[HISS] monoclinic HfO2 (P21/c), S on O's site, on the O site with 3 Hf neighbours at a mean 2.08 Å, net spin 0 μB at charge +4 and 1 μB at charge +3, in a metastable form at charge +3 (remark: it has rearranged away from the named sites; the same atoms are lower as another defect; a lower electronic state was found; one charge is never the lowest (negative U); such values missed their lab check): emission FWHM at 0 K for electron capture in charge state +4 = 0.47 eV
[HSE06] β-silicon nitride (P6_3/m), substitutional As on the N site (AsN), at the N site with 3 Si neighbors (average distance 1.74 Å), spin moment 1 μB in the -1 charge state and 0 μB in the -2 charge state, with the -2 charge state in a metastable structure (remark: one charge is never the lowest (negative U); such values missed their lab check): PL band width W(0 K) for hole capture by the -2 state = 0.73 eV